crystal & case & theory & remark & result \\
\hline
bare monoclinic WO3(001) & ordered monolayer of the carboxylic acid C9H18O2 (R-COOH → RCOO* + H*, R = octyl, H* on a surface anion) & optB88-vdW on rev-vdW-DF2 geometries & this kind of calculation missed its lab check; at one density or more, protons moved, so the layer isn't quite the equation's product & surface coverage giving the lowest energy per molecule, out of 1.84 and 3.69 3.69 molecules/nm² \\
gas-phase dissociative electron attachment e⁻ + BMe3(AsH3) → BMe2(AsH3)⁻ (rearranged) + CH3 & - & PBE0-D3(BJ)//ωB97X-D3(BJ) & not checked against measurements & thermochemical threshold at 0 K 0.47 eV \\